harmonic transition-state theory on optB88-vdW//rev-vdW-DF2 gives the elementary step cyclo[CH(O)CH2CH2CHCHCH]* + O* -> cyclo[CH(O)CH2CHCHCHCH]* + OH* on the Ru(10-15) surface (remark: the same calculation in rev-vdW-DF2 missed its lab check on barriers) a log10 of the forward rate constant in s⁻¹ (200 °C, per site at unit coverages) of -1.1, a log10 of the forward rate constant in s⁻¹ (300 °C, per site at unit coverages) of 1.4, a log10 of the forward rate constant in s⁻¹ (400 °C, per site at unit coverages) of 3.1 and a log10 of the backward rate constant in s⁻¹ (300 °C, per site at unit coverages) of 0.6.